Calculations on tetragonal TaMn₂In in No. 123 (alternating spin-up and spin-down (110) planes) with r²SCAN yield a density of states within about 0.4 eV of the Fermi level of 0.830 states/eV per atom, a largest spin moment on one atom of 3.270 μB and an energy relative to the ferromagnetic start of 289.7 meV per Mn atom.

With MACE-MPA-0 (machine-learned potential), we obtain for tetragonal ZrAu₆Al in No. 123 a volume of 18.1 Å³/atom.

Calculations on monoclinic C₇H₃IN₄ in No. 4 (1.5 GPa) with rVV10 (remark: doubtful) yield a hole mass (harmonic mean over directions) of 1.220 m_e.

Calculations on Mn2FeRh2CoAl2 in P-4m2 with TM yield a net moment of 0.88 μB/atom.

Calculations on CrNi4 in I4/m with GGA-PBEsol yield a volume of 10.4 Å³/atom.

Calculations on trigonal Mn₂Fe₃Al₄ in No. 164 (12 GPa) with WC yield a net moment of 0.63 μB/atom.

With PET-OMAD-S (machine-learned potential), we obtain for orthorhombic Pb₂SnNb₃O₉ in No. 65 (applied [100]–[001] shear of +1.12%) an energy relative to the unstrained cell of 0.142 meV/atom and a shear stress of 0.320 GPa.

Calculations on cubic Cs₂TlAlCl₆ in No. 225 with r²SCAN yield a mean electron mass of 0.46 m_e.

Calculations on rhombohedral Ga₂Al₅N₄Bi₃ in No. 160 with PET-OMAD-S (machine-learned potential) (remark: without LO-TO splitting) yield a top optical phonon of 730 cm-1.

Calculations on monoclinic SbAs₃Te₆ in No. 11 with optPBE-vdW yield a hole mass (harmonic mean over directions) of 0.344 m_e.

With LDA, we obtain for trigonal HgMg₂S₂Te in No. 156 (uniaxial strain ∥ [0001]: +1%) an energy relative to the unstrained cell of 0.450 meV/atom and a uniaxial stress, positive in tension of 0.555 GPa.

Calculations on rhombohedral AgSn₂Sb in No. 166 with MACE-MPA-0 (machine-learned potential) yield a bulk modulus of 40 GPa.